DFT results

Calculations on ordered Cu₄Si₀.₅Ge₀.₅ (P4/m) with HSE yield a formation enthalpy of -0.04 eV per atom.
Calculations on v_Co (q = 0) in NiCoRuNb (Pmmm) (32-atom cell) with GGA-PBEsol yield an average outward displacement of the defect's nearest neighbors of -0.015 Å and a maximum atomic displacement in the host lattice of 0.071 Å.
Calculations on the (11-20) face of Y₂C (P-3m1) (7.1 Å film) with r²SCAN yield a mean distance to the closest neighbouring atom of 2.288 Å, a separation of the film's two opposite outermost atomic planes of 5.415 Å and a min. internuclear distance of 2.267 Å.
Calculations on WV₂Si₃Ge₃ (C2) with r²SCAN yield a mean separation ⟨d⟩ between silicon and its 10 closest neighbors of 2.642 Å and a mean separation ⟨d⟩ between germanium and its 10 closest neighbors of 2.644 Å.